Computed values

formula	space group	system	theory	remark	result
aqueous [Cd(C2H4NO2)(H2O)4]⁺	-	octahedral, singlet, ligand bound by 1 amine N and 1 carboxyl O; ligand, in any protonation state: glycinate	ωB97M-V/SMD//B3LYP-D4 with no outer waters	-	Cd IAO atomic charge 1.57 e; intrinsic atomic orbital charge on the glycinate ligand -0.80 e; mean net charge per inner-sphere water molecule in the intrinsic atomic orbital basis 0.06 e; intrinsic atomic orbital (IAO) charge of the most positive hydrogen 0.432 e
hexagonal La2O3	P-3m1	Ar migration by the interstitial mechanism, path: the lowest for long-range travel within one plane, charge 0	r2SCAN	a rival form or path lies close; not checked against measurements	activation volume for migration (positive when the barrier increases with pressure) 25.5 Å^3; dE_m/dε for in-plane biaxial strain, (001) plane (ε > 0 in tension) 294 meV/%; smallest signed change in migration barrier per unit tensile strain over all orientations, uniaxial stress along [100] -10 meV/%; max. dE_m/dε over orientations (uniaxial stress ∥ [100], tensile ε > 0) 156 meV/%